Computed values

Q: What does HISS give for interstitial H near the interface of SiO2 on relaxed Si0.25Ge0.75(001) (host a-SiO$_2$, depth from interface 2: 5.7 Å, bonded neighbors: 1 O at q = +1, 1 Si at q = -1) (remark: one site in one model; its depth differs with its charge; the same calculation in HSE06 missed its lab check)?
A: The transition level above valence band of Si0.25Ge0.75 (+1/-1) is 0.36 eV.